ωB97M-V//ωB97X-D3(BJ) gives the exchange reaction PtF6(g) + TiCl4(g) → PtClF5(g) + TiCl3F(g) an Eckart tunneling coefficient of the highest-lying transition state at 100 °C of 1, an Eckart tunneling coefficient of the highest-lying transition state at 200 °C of 1, an Eckart tunneling coefficient of the highest-lying transition state at 300 °C of 1 and an Eckart tunneling coefficient of the highest-lying transition state at 400 °C of 1.
LDA on r2SCAN+rVV10 geometries predicts that a free-standing (101) film of 8 cation layers cut from polar orthorhombic (Pca21) Hf0.5Zr0.5O2 (polar axis c, Hf and Zr in alternate planes, with 1 HCl taken up on each face per 37 Å² cell) (remark: not checked against measurements) has an E_rel of the parent crystal (reference: bulk monoclinic P21/c) of 43.3 meV per cation.